Calculated properties

With ωB97M(2)//PBE0-D3(BJ), we obtain for the gas-phase reaction Cu(dmap)2 + H2 → CuH(dmap) + Hdmap (dmap: 1-dimethylamino-2-propoxo) (remark: not checked against measurements; the saddle lies below the separated products; oxidative addition wasn't searched) a Δ‡H (one step, 298 K, from separated reactants) of 111.4 kJ mol⁻¹.

With rev-vdW-DF2, we obtain for the reaction CH2* + O* → CH* + OH* on Mo(110) (remark: not checked against measurements) a reaction energy at infinite separation of the adsorbed species of 0.34 eV.

With HSE06 on r2SCAN geometries, we obtain for an O atom (bonded to 2 In and 2 Zn; 3.13 Å from the defect) at an O vacancy (charge +2; the missing O was bonded to 4 Zn; nearest metals Zn at 2.2 Å, Zn at 2.3 Å, Zn at 2.5 Å, Zn at 2.6 Å and Zn at 2.7 Å) in non-crystalline In–Ga–Zn oxide with [In]:[Ga]:[Zn] = 1:3:6 (remark: such values missed their lab check; a learned potential made the glass) a ¹⁷O NMR quadrupolar coupling parameter C_Q of -2.38 MHz.

Calculations on the reaction RuO4 → RuO4* (between the inhibitors) at a full inhibitor layer of butanoic acid (bound by nPrCOOH → C4H7O2* + ½ H2; 6.1 per nm²) on bare Cu(111) surface (cell footprint 1.48 nm²) with rev-vdW-DF2//r2SCAN+rVV10 (remark: not checked against measurements; the inhibitors move aside, over an unknown barrier) yield a ΔE_rxn (separated reactants → adsorbed products) of -0.98 eV.

Calculations on an O atom (bonded to 1 In and 2 Zn; 3.13 Å from the defect) at an O vacancy (charge +2; the missing O was bonded to 3 In and 1 Ga; nearest metals In at 2.2 Å, Ga at 2.2 Å, In at 2.4 Å, In at 2.9 Å and Zn at 3.5 Å) in InGaZnO4 (amorphous) with DFT (r2SCAN) (remark: not checked against measurements; a learned potential made the glass; without the cell's charged background, about 0.2 eV higher per unit of positive charge; with the core hole its sign may differ) yield an O 1s BE shift (initial state only) vs. mean O BE of the defect-free film of -0.42 eV and a defect-induced initial-state shift in the O 1s binding energy of the same atom of 0.30 eV.

With DFT (r2SCAN), we obtain for As-site Se at the (111) ISF in aluminum arsenide (F-43m) (net charge +1 e) (remark: not checked against measurements) a dopant segregation energy at the site closest to the fault plane, taken from the side of the polar fault with the lower dopant energy, negative values meaning segregation is favored of 0.023 eV and a dopant segregation energy at the most favorable site near the fault, taken from the side of the polar fault with the lower dopant energy, negative values meaning segregation is favored of 0.001 eV.

Calculations on Si0.5Ge0.5(100)-(2×1) precovered with 1 ML H (one per dimer atom), after adsorptive uptake of 6.5 O/nm² (simulation cell with a 1.23 nm² cross-section parallel to the surface) with r2SCAN+rVV10 (remark: a rebuilt layer, which a real surface needn't reach; one random arrangement of the alloy; this method missed its lab check on level shifts) yield a highest occupied state of the slab's upper half relative to the vacuum level of -5.31 eV and an E_LUMO − E_vac for the upper half of the slab of -3.59 eV.

With DFT (r2SCAN), we obtain for an oxygen interstitial defect complexed with a boron atom occupying a silicon lattice site in 4H-silicon carbide (most stable geometry for each charge state) (remark: not checked against measurements) a P_min (q = -1, EF at VBM), lowest principal value of the elastic dipole tensor Pij (P > 0 for expansion) of -4.2 eV, a median eigenvalue of Pij for q = -1 and EF = Ev (positive = lattice expansion) of -3.4 eV and a P_max(q = -1, EF = E_VBM), largest eigenvalue of the elastic dipole tensor (positive = expansion) of 21.6 eV.

Calculations on the reaction Si-O + H2 → Si-H + H-O of one molecule with one Si-O bond in non-crystalline SiO2 with 1 mol of OH per 6 mol of Si (simulation cell Si36O75H6) (one site chosen for a low-lying TS, d(Si–O) = 1.64 Å, ∠Si–O–Si = 120°, 4 O on the attacked Si, 2 Si on the leaving O) with PBE0-D3(BJ) on r2SCAN+rVV10 geometries (remark: not checked against measurements; the glass is a bond-switching model) yield an initial-state energy (molecule next to the bond) referenced to the free gas and the bare glass of -0.15 eV.

Calculations on the etch step (*O)3Si(CH3) + HCl(g) → (*O)3SiCl + CH4(g) (HCl replacing CH3) on non-crystalline SiO2 carrying 4.1 Si-CH3 moieties per nm² (Si center with bond distances of 1.61, 1.64 and 1.66 Å to O and 1.84 Å to C before reaction, 1.84 Å bond cleaved, 1.45 nm² simulation cell) with r2SCAN+rVV10 (remark: this method missed its lab check on barriers; may include the release of crowding strain; one patch of a glass that a learned potential made; one site of one small amorphous model) yield an intrinsic activation barrier (referenced to the adsorbed reactants) of 2.16 eV, a transition-state energy minus the sum of the isolated reactant energies of 1.79 eV and a backward barrier from the surface-bound products of 3.01 eV.

Calculations on PH3* -> PH2* + H* on δ-Ni2Si(100) with Ni termination, in the b < a < c setting with r2SCAN+rVV10//rev-vdW-DF2 (remark: not checked against measurements) yield a reaction energy at infinite separation of the adsorbed species of -0.49 eV.

With DFT (r2SCAN), we obtain for polar orthorhombic (Pca21) Hf0.5Zr0.5O2 ((001) film at -3% biaxial strain, one quasi-random Hf16Zr16O64 cell, uniform polarization reversal with the polar and spacer layers swapping roles) (remark: not checked against measurements) a polarization reversal barrier of 67.9 meV per formula unit and a c-axis spontaneous polarization, half the polarization change on switching of 62.4 μC cm⁻².